Q: What does r²SCAN give for an In atom (bonded to 5 O; 3.42 Å from the defect) at an O vacancy with one H 2.5 Å away (charge -1; as H on metal; the missing O was bonded to 3 In; the metals nearest to the vacant site are In at 1.7 Å, In at 2.0 Å, In at 2.5 Å, In at 3.3 Å and In at 4.0 Å) in a-In2O3 (remark: such values missed their lab check, which had only other elements; a learned potential made the glass; it may ionize in a larger cell; metals trap two of the electrons, and in HSE06 such forms are almost never as stable as charge +1)?
A: The ¹¹⁵In quadrupole coupling C_Q (eQV_zz/h) is 314 MHz and the electric field gradient asymmetry parameter is 0.76.

Task: estimate the HSE06 on r²SCAN geometries result for an In atom (neighbours O at 2.09, 2.14, 2.17, 2.20 and 2.36 Å; H at 1.95 Å; nearest metal Ga at 3.06 Å; 1.95 Å from the defect) at an O vacancy holding one H (charge +1; as H on metal; the missing O was bonded to 4 In; nearest metals In at 2.2 Å, In at 2.2 Å, In at 2.5 Å, In at 2.6 Å and Ga at 3.6 Å) in amorphous ternary oxide containing indium and gallium in a mole ratio of 2 to 1 (remark: such values missed their lab check, which had only other elements; a learned potential made the glass).
Answer: ¹¹⁵In quadrupole coupling C_Q (eQV_zz/h) 92 MHz and electric field gradient asymmetry parameter 0.50

Q: What does RPBE on r²SCAN geometries give for osmium impurity atoms dissolved in zirconium disilicide in Cmcm (rich limits from the elemental reference phases or the onset of spontaneous vacancy formation, neglecting secondary compound phases) (remark: not checked against measurements)?
A: The Q_int (equilibrium, Zr-rich, from the most stable site) is 3.59 eV and the Q_int (equilibrium, Si-rich, from the most stable site) is 3.59 eV.

Task: estimate the ωB97M-V/SMD//B3LYP-D4 result for the third intermediate in the aqueous cleavage of the Si-N bond of Si(CH3)(NH2)2-NHSiH3 (a cluster model of SiCN) by HF2⁻ with NH4⁺ (3 further explicit waters, etchant at 1 mol/L, its parts already together, associative path; at this point: adduct).
Answer: Si–N(leaving group) Wiberg bond index 0.61, IAO net charge q(Si) of the central atom 1.72 e and partial charge on the leaving nitrogen from intrinsic atomic orbital analysis -1.16 e

Q: What does r²SCAN+rVV10 give for Fe6 cluster adsorbed on clean TiC(100) (no reaction with the surface) (remark: this method missed its lab check; its magnetic state differs between methods)?
A: The energy difference between heaped or upright and flat-lying structures (former minus latter) is 0.20 eV.

Q: What does RPBE//r²SCAN+rVV10 give for the reaction SnH3* + H* → SnH2* + H2(g) (elimination from an adsorbed fragment; the group's H leaves with the other site's H) at neighbouring atoms of two dimers in one row (Ge-SnH3 and Ge-H) on 2×1-reconstructed Ge(001), otherwise H-terminated (cell cross-section 2.56 nm² parallel to the surface) (remark: not checked against measurements)?
A: The reaction energy to the separated products is 0.25 eV, the reaction energy with products still adsorbed is 0.30 eV and the energy required to desorb the gaseous product is -0.05 eV.

Task: estimate the GGA-PBEsol result for wurtzite ZnS alloyed with Mg at 50% of the cation sites (cell and ions relaxed to zero stress, single Zn24Mg24S48 SQS cell) (remark: not checked against measurements).
Answer: a lattice parameter 3.900 Å and unit-cell dimension along the c axis 6.330 Å

Q: What does HSE give for interstitial Sn in α-quartz GeO2 in P3121 (in the lowest form on its migration path) (remark: not checked against measurements)?
A: The lowest of the three principal elastic dipole components, charge +2, Fermi level pinned to the VBM (positive = lattice dilation) is 1.2 eV, the intermediate principal value of the elastic dipole tensor (positive = expansive) for charge state +2, Fermi level at the VBM is 3.9 eV and the elastic dipole tensor, max. principal value (q = +2, EF at VBM, > 0 for expansion) is 10.8 eV.

Q: What does r²SCAN give for heavily thallium-doped GaAs (F-43m, 1.4×10²¹ dopant atoms/cm³ on 6.25% of the gallium sites) (neutral dopants on a regular lattice, r2SCAN cell of the dopant-free crystal, SOC off) (remark: not checked against measurements)?
A: The energy of the L-point electron valley measured from the conduction-band edge, without doping is 0.411 eV and the change with doping in the height of the L valley above the conduction band edge is 0.004 eV.

Q: What does r²SCAN give for Pt diffusion by exchange with a vacancy in niobium mononitride in P-6m2 (Nb-substitutional, in a pair with V_Nb, rich limits at Δμi = 0 or zero vacancy formation energy, whichever is reached first, without other compounds) (remark: this method missed its lab check; diffusion in real samples may be far faster)?
A: The activation energy of diffusion with equilibrium vacancies, Nb-rich is 5.81 eV and the activation energy of diffusion with equilibrium vacancies, N-rich is 3.16 eV.

Q: What does PBEsol + Kubo-Greenwood give for randomly distributed substitutional Ag on Al sites in nickel monoaluminide in Pm-3m (mean over directions with stationary atoms, defect-to-lattice-site ratio 11.8:100, or 24% of the aluminum positions)?
A: The residual (zero-temperature) resistivity is 16.2 uOhm cm and the ratio of residual resistivity ρ0 to defect content is 1.4 μΩ cm per % of sites.

Q: What does ωB97M-V//r²SCAN+rVV10 give for the reaction H2(g) + CH3* → H* + CH4(g) (exchange with a surface group; the molecule's H atom bonds to the surface group's C atom, and the rest of the molecule stays on the surface) at a surface Ga atom on otherwise clean GaAs(111)A-2×2 (a neighbouring As bears H, 1.66 nm² cell) (remark: not checked against measurements)?
A: The E_ads before reaction (negative = bound) is -0.08 eV, the overall reaction energy, from separated reactants to separated products is -0.35 eV, the reaction energy to the adsorbed product state, referenced to the separated reactants, before desorption is -0.52 eV and the energy required to desorb the gaseous product is 0.17 eV.

Task: estimate the G0W0@ωB97X-D3(BJ)//ωB97X-D3(BJ) result for gaseous GaBr3(py) (name: tribromo(pyridine)gallium).
Answer: binding energy of occupied level 1, counted from the highest, with levels of like energy grouped 10.0 eV

Task: estimate the HSE result for interstitial Ti in bixbyite scandium(III) oxide (minimum-energy geometry along the jump path) (remark: the supercell may bias an open shell's anisotropy; not checked against measurements).
Answer: lowest of the three principal elastic dipole components, charge +2, Fermi level pinned to the VBM (positive = lattice dilation) 11.8 eV, intermediate principal value of the elastic dipole tensor (positive = expansive) for charge state +2, Fermi level at the VBM 11.8 eV and elastic dipole tensor, max. principal value (q = +2, EF at VBM, > 0 for expansion) 13.9 eV

Task: estimate the HSE06 on r²SCAN geometries result for a Ga atom (bonded to 4 O; to 5 O without the defect; 2.14 Å from the defect) at an O vacancy holding one H (charge -1; as H on metal; the missing O was bonded to 1 In, 1 Ga and 2 Zn; nearest metals Zn at 1.8 Å, Zn at 1.9 Å, Ga at 2.1 Å, In at 2.4 Å and In at 3.4 Å) in a-InGaZnO (In:Ga:Zn = 2:3:1) (remark: such values missed their lab check; a learned potential made the glass; metals trap two of the electrons, and in HSE06 such forms are almost never as stable as charge +1).
Answer: ⁷¹Ga quadrupolar coupling constant C_Q 48.6 MHz

Task: estimate the RPBE result for an O₂Si-back-bonded Si dangling bond near the SiO2/Si(111) interface (1.4 Å into the amorphous SiO2 from interface 1, total charge 0, reaction: Si-H → bare Si + H in a nearby bond) (remark: one path at one site in one model; the same calculation in HSE06 missed its lab check).
Answer: Ea (forward) 3.19 eV

Task: estimate the optB88-vdW//rev-vdW-DF2 result for the reaction Ir(cod)(Cp)* + O* → Ir(cod)* + cyclo[CH(O)CHCHCHCH]* on Ir(100) (cod: 1,5-cyclooctadiene) (remark: the same calculation in rev-vdW-DF2 missed its lab check; the path may rise further; the barrier may be too low, as DFT didn't follow the whole path; only an estimate, as no saddle converged).
Answer: E_act vs. separately adsorbed reactants 0.14 eV

Task: estimate the HISS result for Ir on Ga's site in zinc-blende GaP in F-43m (net spin 1 μB at charge +1 and 0 μB at charge 0) (remark: the spin is unsure; a lower electronic state was found; such values missed their lab check).
Answer: reorganisation energy λ for q = +1, starting at the q = 0 equilibrium geometry 0.27 eV, dimensionless Huang–Rhys coupling constant S for the defect relaxing in charge state +1 from its charge 0 geometry 26, effective phonon energy at charge +1, +1/0 configuration coordinate 10 meV, reorganisation energy λ for q = 0, starting at the q = +1 equilibrium geometry 0.27 eV, dimensionless Huang–Rhys coupling constant S for the defect relaxing in charge state 0 from its charge +1 geometry 18 and effective phonon energy at charge 0, +1/0 configuration coordinate 14 meV

Task: estimate the ωB97M-V//PBE0-D3(BJ) result for the gas-phase reaction WOF4(PH3) → WOF4 + PH3 (remark: this method missed its lab check).
Answer: Gibbs free energy of reaction at 298 K and 1 bar 3 kJ mol⁻¹, Gibbs free energy of reaction at 500 K and 1 bar -25 kJ mol⁻¹ and Gibbs free energy of reaction at 700 K and 1 bar -52 kJ mol⁻¹

Q: What does LAK on r²SCAN geometries give for a Zn atom (bonded to 4 O; 3.91 Å from the defect) at an O vacancy holding one H (charge +1; as H on metal; the missing O was bonded to 3 In; nearest metals In at 2.0 Å, In at 2.3 Å, In at 3.4 Å, In at 3.6 Å and In at 3.8 Å) in amorphous ternary oxide containing indium and zinc in a mole ratio of 2 to 1 (remark: such values missed their lab check; a learned potential made the glass)?
A: The ⁶⁷Zn NQCC (C_Q) is 23.4 MHz.

Q: What does TASK give for O_i near the a-HfO2/a-Al2O3 interface (0.1 Å into amorphous Al2O3 from interface 2, bonded to 1 Al + 2 Hf + 1 O at charge 0 and to 1 Al + 2 Hf at charge -2) (remark: one site in one model; a metastable level in HSE06; not converged with the cell's size; the same calculation in HSE06 missed its lab check)?
A: The ε(0/-1) − E_VBM, a-HfO2 is 1.09 eV and the ε(-1/-2) − E_VBM, a-HfO2 is 0.72 eV.

Task: estimate the r²SCAN on r²SCAN+rVV10 geometries result for a C atom (bonded to 3 H and C; one of 2 alike) of intact adsorbed acetone on bare anatase TiO2(101) (coverage 0.86 per nm²).
Answer: ground-state QTAIM charge of C -0.07 e, Bader charge of C with the core hole (hole charge included) -1.16 e, increase in the adsorbate's Bader electron population with the core hole (an overestimate of the charge transfer) 0.10 and CLS_max − CLS_min for C 1s over like atoms (initial state) 0.13 eV

Task: estimate the ωB97X-D3(BJ) result for the gas-phase formation of SiH4 and HBr from SiH3Br and H2 by protonolysis.
Answer: Si-H distance (new bond, first product) 1.48 Å, Mayer bond order of the new Si-H bond in the first product 0.96, Hirshfeld charge q(Si) in the first product 0.29 e, newly formed H–Br bond distance in product 2 1.42 Å and Mayer bond order (MBO) of the newly formed H–Br bond in the second product 0.99

Q: What does ωB97M-V/C-PCM//B3LYP-D4 give for aqueous Si-Si bond oxidation by H2O2 with added HF in the SiH2(OH)-SiH3 cluster used to model silicon (3 additional explicit waters, 1 M preassociated etchant, alternative (not the lowest) path, multistep oxidation) (remark: this method missed its lab check)?
A: The free energy of activation ΔG_act (25 °C, max. rise from reactants or any prior minimum) is 112.6 kJ mol⁻¹.

Q: What does r²SCAN give for TaC in Fm-3m (in shear on (110) along [1-10], other stresses relaxed) (remark: past the first instability in r2SCAN)?
A: The volumetric strain at a shear strain of 10.5% is 1.7 %, the volumetric strain at a shear strain of 14% is 3.0 %, the volumetric strain at a shear strain of 17.5% is 4.5 %, the volumetric strain at a shear strain of 19.8% is 5.6 %, the volumetric strain at a shear strain of 21% is 6.3 % and the volumetric strain at a shear strain of 22.8% is 7.2 %.

Q: What does RPBE//rev-vdW-DF2 give for the reaction Ni(CO)4* → Ni(CO)3* + CO* on the Ni/Si termination of NiSi(111) precovered by CH3 at 3.5 per nm² (1.16 nm² of surface per periodic cell) (remark: the layer rearranges into a higher form than its reference, and a lower one may exist; the reactant is unbound in this method, so this means little)?
A: The energy barrier for the surface reaction from the adsorbed initial state is 1.33 eV.

Q: What does r²SCAN+rVV10//rev-vdW-DF2 give for the reaction H2* → 2 H* on Si-terminated tetragonal WSi2(112) precovered with 4.8 CH per nm² (1.24 nm² of surface per periodic cell) (remark: the same calculation in rev-vdW-DF2 missed its lab check on clean surfaces' barriers; the surface itself rearranges)?
A: The energy barrier for the surface reaction from the adsorbed initial state is 0.65 eV, the reverse activation energy relative to the separately adsorbed products is 2.18 eV and the transition-state energy referenced to the vapour-phase reactant is 0.57 eV.

Task: estimate the rev-vdW-DF2 result for the reaction SiH3CH3* → CH3* + SiH3* on W(110) (remark: it probably has a faster way to split).
Answer: d(C–Si) at the transition state for the bond being cleaved 2.41 Å, abs(ν_imag) at the TS, rigid slab 274 cm⁻¹, q_ads(TS), net Bader charge -0.77 e and ΔZPE‡ (forward) -0.03 eV

Q: What does HSE give for an Y atom occupying a Hf lattice site next to an O monovacancy in hafnium orthosilicate in I4_1/amd (net charge 0, electron spin 1/2, roughly Cs local symmetry) (remark: this charge is never the stable one)?
A: The sum of Hf atomic spin populations is 0.05 electrons, the sum of O atomic spin populations is 0.32 electrons, the sum of Si atomic spin populations is 0.56 electrons and the sum of Y atomic spin populations is 0.06 electrons.

Task: estimate the HSE result for a Ti atom occupying a Hf lattice site next to an Y atom occupying a Zr lattice site in hafnium zirconate in Pc (polar orthorhombic phase, Hf and Zr in alternate (001) planes, charge 0, spin 1/2, about C1 symmetry, nucleus: Hf with 7 O at 2.09 to 2.25 Å, 2.11 Å from the atom with the most spin) (remark: hardly checked against measurements for such a metal; a lower, rearranged state exists; the isotropic part lacks core polarization).
Answer: isotropic hyperfine coupling constant of ¹⁷⁷Hf -14.0 MHz and ¹⁷⁷Hf dipolar HFC A_dip (A∥ = A_iso + 2A_dip) -0.39 MHz

Q: What does r²SCAN-D4//ωB97X-D3(BJ) give for the reactant complex of the gas-phase addition Nb((CH3)3CN)(N(CH3)2)3 + BH3 → NbH(BH2NC(CH3)3)(N(CH3)2)3 (in the singlet electronic state) (remark: not checked against measurements)?
A: The relative enthalpy ΔH at 298 K (isolated reactants taken as zero) is -197.8 kJ mol⁻¹.

Task: estimate the RPBE ΔSCF on r²SCAN+rVV10 geometries result for a C atom (in C6H8Ru; bonded to H, 2 C and Ru; one of 4 alike) of reacted (benzene)(1,3-cyclohexadiene)ruthenium (split into C6H8Ru (on Mo and O) and C6H6 (with no bond to the surface)) on 0.5 ML O(3-fold hollow)/Mo(110)-(2×1) (θ = 0.89 nm⁻²) (remark: not checked against measurements; other products may be lower).
Answer: core-level C 1s binding-energy shift (relative to C bonded to H, 2 C and Ru in gaseous Ru(C6H6)(chd), a mean over 4 such atoms, after adding the adsorbate-free surface's work function) -0.21 eV